Calculations on an O atom (bonded to 4 In; 3.98 Å from the defect) at interstitial H (charge -1; as a hydroxyl; nearest metals In at 2.6 Å, In at 2.7 Å, Ga at 2.7 Å, In at 2.8 Å and In at 3.0 Å) in non-crystalline In–Ga–Zn oxide with [In]:[Ga]:[Zn] = 2:1:2 with HSE06 on r2SCAN geometries (remark: such values missed their lab check; a learned potential made the glass; it may ionize in a larger cell; metals trap two of the electrons, and in HSE06 such forms are almost never as stable as charge +1; includes a lasting rearrangement of the glass) yield a ¹⁷O quadrupolar coupling constant C_Q of -2.61 MHz.
Calculations on the reaction NiCp2* → Ni(Cp)* + (Cp)* on Ni/Si-terminated NiSi(010) (axes b < a < c) with r2SCAN+rVV10//rev-vdW-DF2 (remark: the same calculation in rev-vdW-DF2 missed its lab check; the path may rise further; only an estimate, as no saddle converged) yield a forward activation barrier from the adsorbed reactant of 1.06 eV and an ETS relative to the gas-phase reactant of -1.01 eV.
Calculations on a Mg-for-Hf substitution in polar orthorhombic hafnium dioxide (Pca2₁) (net spin moment: 1 μB for charge -1, 0 μB for charge -2) with DD-r2SCAN (remark: one charge is never the lowest (negative U); the carrier changes its orbital on the way; from an extrapolated curve; such barriers missed their lab check, and real ones can be far lower) yield a classical barrier to hole trapping by the defect in charge state -2, from configuration-coordinate curves of 0.01 eV.
With PBEsol ΔSCF on r2SCAN+rVV10 geometries, we obtain for a Si atom (in C2H8NSi; bonded to 2 H and N, and to N of the surface) of reacted SiH3(NMe2) (split into C2H8NSi (on Al and N) and H (on Al)) on clean AlN(101̄0) surface (surface coverage 1.08 nm⁻²) (remark: not checked against measurements; other products may be lower) a core-level Si 2p3/2 binding-energy shift (relative to Si bonded to 3 H and N in gaseous SiH3(NMe2)) of -0.38 eV.
Calculations on an adlayer of EtCp on Al-terminated NiAl(100) (cell cross-section 1.49 nm^2) with rev-vdW-DF2 (remark: a forced packing, past saturation) yield a work function Φ at 5.4 nm⁻² of 3.59 eV and a mean Bader partial charge summed over each adsorbate, at 5.4 adsorbates per square nanometer of -0.90 e.
Calculations on a gain peak (mostly the umbrella of CH3 bonded to In) in the infrared difference spectrum (after less before, reacting groups only, field normal to the surface, 20 cm-1 line width) of the step InMe3 → InMe2* + Me* on bare Ru(0001) surface (supercell cross-section 1.0 nm²) with r2SCAN+rVV10 (remark: such values missed their lab check in r2SCAN+rVV10; the product may have lower forms) yield a harmonic wavenumber of 1127 1/cm.
Calculations on a Ga atom (bonded to 2 N at 1.86 to 1.88 Å and 1 O at 1.91 Å; 1.8 Å from the defect's centre; 1.0 Å into the GaN from the interface at the Ga face (0001) of GaN) at an N vacancy (charge +3; 1.3 Å into the GaN from the interface at the Ga face (0001) of GaN) in a stack of SiO2 on the polar faces of GaN with PBEsol ΔSCF on HSE06 geometries (remark: atoms' shifts narrowly missed their lab check; one small model of the interface; includes a wider rearrangement of the stack; atoms move off their sites; a final state kept from drawing electrons into an empty level) yield a ΔEB(Ga 2p), final-state component, referred to the average line inside the GaN in the defect-free structure of 0.10 eV.
Calculations on the entrance complex for the Al(CH₃)₂ + HF abstraction channel of the gas-phase F + AlH(CH₃)₂ reaction (multiplicity: doublet) with ωB97X-D3(BJ) yield a r_Al–H (bond cleaved in the reaction) of 1.59 Å, an Al-H Mayer bond order (bond broken by the reaction) of 0.94, a distance between the F and H atoms that become bonded in the reaction of 2.76 Å and a Mayer bond index of the F-H bond that the reaction creates of 0.00.
With r2SCAN, we obtain for an extra Co atom in OSG (SiCOH) in which one quarter of the bridges are CH₂ (charge 0 e, most stable site in each amorphous cell, cell-averaged) (remark: not checked against measurements; the glass is a bond-switching model) a solution energy referenced to bulk Co of 3.06 eV and a solution energy relative to an isolated Co atom of -1.57 eV.
Calculations on a freestanding Hf₀.₅Zr₀.₅O₂ membrane with (001) faces and 6 cation layers, derived from the antipolar orthorhombic Pbca polymorph (indexed on the 10.0 × 5.2 × 5.1 Å cell, Hf and Zr in alternate planes, clean, 1 Sr-for-Hf substitution and 1 O vacancy per surface cell of 53 Å², dopants in the middle layers) with r2SCAN on r2SCAN+rVV10 geometries (remark: not checked against measurements; the doped film is only metastable; includes a rearrangement of a face) yield a ΔE_sol (host + rock-salt SrO → doped host + monoclinic HfO₂) of 0.925 eV per Sr and a magnitude of the change in the vacuum-level step ΔE_vac due to doping of 0.26 eV.
Calculations on SiHI₃(ads) → SiHI₂(ads) + I(ads) on CoSi₂(110) with mixed Co/Si termination with r2SCAN+rVV10//rev-vdW-DF2 (remark: not checked against measurements) yield a ΔEr (each adsorbed species calculated separately) of -1.57 eV.
With TASK, we obtain for near-interfacial V_O defect containing 2 added H atoms, a-SiO₂ on a-InGaZnO₄ (in the amorphous InGaZnO₄, 6.3 Å away from interface 2) (remark: one site in one model; the glass itself may hold the carrier; the passivant doesn't stay bonded at the defect; includes a wider rearrangement of the stack; an unsure charge correction; its depth differs with its charge; the same calculation in HSE06 missed its lab check) an ε(+4/+2) − E_VBM, a-InGaZnO₄ of 2.00 eV.